compound; symmetry; theory; result
orthorhombic CaBi2O5; Pbca, no. 61; DFT (r2SCAN); energy of formation -1.7 eV per atom
monoclinic CaSnS2; P21/m, no. 11; r²SCAN+rVV10; volume 24 Å³ per atom
monoclinic InVBr4; C2/m, no. 12; r²SCAN+U+rVV10; "mean Bader charge (In) 1.05 e; mean Bader charge (V) 1.38 e; mean Bader charge (Br) -0.61 e"
cubic MgPdAgAu; F-43m, no. 216; DFT (r2SCAN); states at the Fermi level 0.31 per eV per atom
rhombohedral CaC2O2N2; R3c, no. 161; DFT (r2SCAN); mean electron mass 3.30 electron masses
monoclinic K2LiNbO4; P21/c, no. 14; DFT (r2SCAN); "hole mass (along b) 21 m_e; hole mass (at 12° from a) 22 m_e; hole mass (at 12° from the normal to the ab plane) 39 m_e"
tetragonal LaEuH5; I41md, no. 109; DFT (r2SCAN); "states at the Fermi level per eV per atom of its element (La 5d) 0.12; states at the Fermi level per eV per atom of its element (La 4f) 0.014; states at the Fermi level per eV per atom of its element (Eu 5d) 0.069; states at the Fermi level per eV per atom of its element (Eu 4f) 2.42; states at the Fermi level per eV per atom of its element (H 1s) 0.009"
cubic Cm2Tc2O7; Fd-3m, no. 227; DFT (r2SCAN); "sizes of spin moments (with spin-orbit coupling, Cm) 6.11 μB; sizes of spin moments (with spin-orbit coupling, Tc) 1.70 μB"
tetragonal MgMoRh6; P4/mmm, no. 123; DFT (r2SCAN); "reflectance (450 nm) 71 %; reflectance (550 nm) 72 %; reflectance (633 nm) 69 %; reflectance (650 nm) 69 %"
orthorhombic Y3Rh4P4; Immm, no. 71; DFT (r2SCAN); "elastic constant (C11) 243 GPa; elastic constant (C12) 130 GPa; elastic constant (C13) 108 GPa; elastic constant (C22) 266 GPa; elastic constant (C23) 77.4 GPa; elastic constant (C33) 296 GPa"
tetragonal AmTl9Po6; I4/m, no. 87; r²SCAN+rVV10; energy of formation -0.4 eV per atom
CaLaGa2; Fm-3m; DFT (r2SCAN); "nearest neighbours (Ca–Ga) 3.22 Å; nearest neighbours (La–Ga) 3.22 Å"
trigonal Sc4CSb2N; P-3m1, no. 164; DFT (r2SCAN); "field gradient Vzz (N) -0.17 ×10²¹ V/m²; field gradient's asymmetry (N) 0.00; quadrupole coupling size (N) 0.082 MHz; highest NQR line (N) 0.062 MHz"
orthorhombic Zr5Nb; Cmmm, no. 65; DFT (r2SCAN); "wavelength (dip in reflectance) 540 nm; reflectance (dip in reflectance) 50 %"
orthorhombic Hf3PdC; Cmcm, no. 63; DFT (r2SCAN); volume 17 Å³ per atom
rhombohedral CuGaF6; R-3, no. 148; DFT (r2SCAN); "electrons per atom (filled shells, Cu 3d) 8.6; band centre from the valence band top (filled shells, Cu 3d) -3.05 eV; electrons per atom (filled shells, Ga 4s) 0.4; band centre from the valence band top (filled shells, Ga 4s) -5.51 eV; electrons per atom (filled shells, Ga 4p) 0.5; band centre from the valence band top (filled shells, Ga 4p) -3.21 eV"
orthorhombic Hf2Co2Si; Cmmm, no. 65; DFT (r2SCAN); "electrons per atom (filled shells, Hf 5d) 3.1; band centre from the Fermi level (filled shells, Hf 5d) -2.59 eV; electrons per atom (filled shells, Co 3d) 7.9; band centre from the Fermi level (filled shells, Co 3d) -2.20 eV; electrons per atom (filled shells, Si 3p) 3.0; band centre from the Fermi level (filled shells, Si 3p) -3.41 eV"
orthorhombic Sr4BiNTe; Cmcm, no. 63; r²SCAN+rVV10; volume 31 Å³ per atom
tetragonal K5Se3; I4/m, no. 87; DFT (r2SCAN); r2SCAN gap without the coupling 0.92 eV
tetragonal ThCu2Ge2; I4/mmm, no. 139; DFT (r2SCAN); volume 18 Å³ per atom
CdHCl3; P21/m; r²SCAN+rVV10 shifted to the HSE06 gap; "onset of direct absorption at 1 per μm 5.39 eV; calculated onset above band gap 0.34 eV; onset of direct absorption at 10 per μm 6.05 eV; direct absorption at 589 nm 0.00 per μm; efficiency of an ideal solar cell 0.5 μm thick by direct absorption 0.0 %"
tavorite Fe(SO4)F; P-1, no. 2; r²SCAN+U; "log moment slope with log volume 0.01; hydrostatic bulk modulus 51.4 GPa"
Mg14ZrCu; P-6m2; DFT (r2SCAN); energy of formation 0.0 eV per atom
triclinic C16H10N4O2; P-1, no. 2; r²SCAN+rVV10 shifted to the HSE06 gap; "refractive index at 589 nm (at 55° from c) 1.77; refractive index at 589 nm (at 31° from a) 1.89; refractive index at 589 nm (at 29° from b) 2.14"